Simulation summary

Task: estimate the r2SCAN meta-GGA result for BeMoN2 [R3m].
Answer: shear modulus 187 GPa and Young's modulus of elasticity 462 GPa

Q: What does r2SCAN meta-GGA give for Ni12Zn4C3 [Im-3m]?
A: The net magnetization is 0.14 μ_B/atom.

Q: What does r2SCAN meta-GGA give for the La3CBi(101) surface [Pnma]?
A: The surface energy per unit area is 0.76 J m⁻².

Task: estimate the r²SCAN, against HSE06's band edges result for Zn_Ga in Zn2Ga2S5 [P1].
Answer: energy of the defect's acceptor level (E_VBM = 0) 0.65 eV and energy separation between the deepest defect level and the nearest band edge 0.65 eV